Computed values

When TiNb3Al6Pt6 (Pmm2) is calculated with GGA-PBEsol, the polycrystalline P-wave velocity is 5.104 km s⁻¹, the polycrystalline transverse sound velocity is 2.700 km s⁻¹ and the ΘD (elastic) is 361.5 K.
When rhombohedral Cs3Rb2AuBiSb (No. 160) is calculated with GGA-PBEsol, the polycrystalline P-wave velocity is 2.087 km s⁻¹, the polycrystalline transverse sound velocity is 1.104 km s⁻¹ and the ΘD (elastic) is 105.2 K.
We ran GGA-PBEsol on In2Al3As5 (Cm) and found that its polycrystalline P-wave velocity is 4.901 km s⁻¹, its polycrystalline transverse sound velocity is 2.712 km s⁻¹ and its ΘD (elastic) is 308.5 K.
When rhombohedral K3Na3AsP2H3 (No. 146) is calculated with GGA-PBEsol, the polycrystalline P-wave velocity is 3.911 km s⁻¹, the polycrystalline transverse sound velocity is 2.146 km s⁻¹ and the ΘD (elastic) is 251.0 K.
When orthorhombic Mn6Ga5Al (No. 65) is calculated with GGA-PBEsol, the polycrystalline P-wave velocity is 5.793 km s⁻¹, the polycrystalline transverse sound velocity is 3.215 km s⁻¹ and the ΘD (elastic) is 456.3 K.
When monoclinic ordered Sr0.5Ca0.5PdGa2Si (No. 5) is calculated with GGA-PBEsol, the polycrystalline P-wave velocity is 4.718 km s⁻¹, the polycrystalline transverse sound velocity is 2.484 km s⁻¹ and the ΘD (elastic) is 313.3 K.
We ran GGA-PBEsol on orthorhombic ordered Ba0.5Sr0.5FeRhP2 (No. 21) and found that its polycrystalline P-wave velocity is 5.298 km s⁻¹, its polycrystalline transverse sound velocity is 3.028 km s⁻¹ and its ΘD (elastic) is 384.4 K.
We ran r2SCAN meta-GGA on tetragonal Co3Si (No. 139) and found that its polycrystalline P-wave velocity is 6.759 km s⁻¹, its polycrystalline transverse sound velocity is 3.605 km s⁻¹ and its ΘD (elastic) is 545.2 K.